DFT results

Ti3In (Fm-3m, cubic), neutral interstitial N (N(i)), 32-site supercell; r²SCAN; maximum atomic displacement in the host lattice: 0.457 Å
In3Al2PAs4 (Imm2), (100) surface, 4.1 Å film; r²SCAN; theoretical E_gap: 2.0 eV
InGaPSb (P-4m2, tetragonal), Si dopant on a Sb site (Si(Sb)) (next to 4 Ga), 1 of 8 replaced; MACE-MPA-0+D3(BJ) (machine-learned potential); substitution energy E_sub: 0.4 eV
Ca4Mg4Si3Ge (I4mm, tetragonal); LDA (remark: doubtful: it includes the strain energy of another functional's geometry); ΔHf: -0.5 eV/atom
K2Mg3SiP4 (C2), Sb substituting for Mg (site 1 of 3), 1 in 9; LDA (remark: doubtful: it includes the strain energy of another functional's geometry); substitution energy E_sub: 3.1 eV
YTi2S4I (P4/mmm); r²SCAN; ΔHf: -1.5 eV/atom
Sr2Pd4P3Sb (P-4m2, tetragonal), neutral Pd vacancy (V(Pd)) (site 3 of 3), 30-site supercell; r²SCAN; near-Fermi-level density of states (DOS, window half-width ≈ 0.4 eV): 0.459 states/eV per atom
BaSbAsO6 (P312, trigonal), neutral O vacancy (V(O)), 27 atoms per supercell, pure elements as reference; HSE06 (remark: doubtful: it includes the strain energy of another functional's geometry); formation enthalpy: 3.3 eV